[optB88-vdW] Ba8Sr6Ir (R-3), substitutional K on the Ba site (KBa) (12-fold site), 1 in 16: density of electronic states g(E) within roughly 0.4 eV on either side of the Fermi level = 0.956 states/eV per atom
[EAM (force field)] TaCoCuAl (F-43m): single-crystal elastic constant C11 = 112.1 GPa, single-crystal elastic constant C12 = 119.1 GPa, single-crystal elastic constant C44 = 58.84 GPa
[r²SCAN] Mg2NiGa3 (Cmcm), (010) surface, 8.5 Å film: γ_surf = 1.18 J m⁻²
[HISS] BaMgO2 (P4/nmm), (100)-oriented surface, 7.8 Å film: electron affinity (EA) = 0.95 eV
[r²SCAN] Au2CuSn4 (C2/m), (110) surface, 11.6 Å film: γ_surf = 0.74 J m⁻²
[PBEsol+D3(BJ)] InBr3 (C2/m), sheet, 1 layer: electron affinity (EA) = 4.29 eV
[PBEsol] K2PtAs2 (C2/c), neutral As self-interstitial (As_i), 30-atom cell (remark: doubtful): net spin magnetic moment per cell = 0.333 Bohr magnetons, maximum spin magnetic moment on a single atom = 0.042 Bohr magnetons
[r²SCAN] HfS2 (Fd-3m): bulk modulus B = 49 GPa; vs expt.: HfS2 (P-3m1): bulk modulus = 31.9 GPa
[HSEsol] GdCu (Pm-3m), (110)-oriented surface, 9.7 Å film: magnetic moment per atom = 3.75 μ_B/atom
[PBEsol] ScIn2AlO6 (R3): computed largest energy gap near the Fermi level = 2.813 eV, computed gap between the highest occupied and lowest unoccupied levels = 2.813 eV
[HSE06] Cs4SrCaMg2Bi4 (I-42m): average electron effective mass = 0.13 m0
[r²SCAN] ordered Hf0.5Zr0.5Si (Pmc21): volume per atom = 17.3 Å3/atom
[r²SCAN] Nb2VMo (Fm-3m), (110)-oriented surface, 6.7 Å film: E_vac − E_F = 4.69 eV
[r²SCAN] TaCrAlC (P63mc), (10-10)-oriented surface, 10.3 Å film: average nearest-neighbor distance = 2.187 Å, distance between the top and bottom atomic planes of the slab = 9.254 Å, shortest interatomic distance d_min = 1.957 Å
[vdW-DF-cx] WRu2Al (Fm-3m): density of electronic states g(E) within roughly 0.2 eV on either side of the Fermi level = 1.189 states/eV per atom, average Fermi velocity = 2.363 10⁵ m/s
[HSE06] Fe5Ga (C2/m), (100)-oriented surface, 3.4 Å film: density of electronic states g(E) within roughly 0.2 eV on either side of the Fermi level = 0.340 states/eV per atom, maximum spin magnetic moment on a single atom = 3.219 Bohr magnetons
[r2SCAN+rVV10] Sn2CN2O (Pccn), substitutional Br on the O site (BrO), 1 in 8 (remark: doubtful: it includes the strain energy of another functional's geometry): energy of substitution = 3.86 eV
[LDA] MoZnInF6 (P312), (11-20) surface, 8.2 Å film (remark: doubtful: it includes the strain energy of another functional's geometry): γ_surf = 0.72 J m⁻²
[PBEsol] MgScTiS4 (Imma), substitutional Co on the Ti site (CoTi), 1 in 4: density of electronic states g(E) within roughly 0.4 eV on either side of the Fermi level = 0.406 states/eV per atom, spin polarization near E_F = 48.57 %, net spin magnetic moment per cell = 2.769 Bohr magnetons, maximum spin magnetic moment on a single atom = 0.752 Bohr magnetons
[r²SCAN] AuAsTe (C2/m), (100)-oriented surface, 17.7 Å film: computed bandgap energy = 0.00 eV
[r2SCAN+SOC] Sc2PtPd (Fm-3m), (110)-oriented surface, 11.5 Å film: E_vac − E_F = 3.62 eV
[HSE06] Cd2OSe (I-42d), (110)-oriented surface, 7.9 Å film: computed E_g^dir = 1.713 eV
[HSE06] ScRuGa3 (Pm-3m): density of electronic states g(E) within roughly 0.4 eV on either side of the Fermi level = 0.275 states/eV per atom
[LDA] Sr2MgAu, (110) film, about 8 Å thick (on the ordered crystal's own axes), with Pt for the outermost Au: E_vac − E_F = 2.85 eV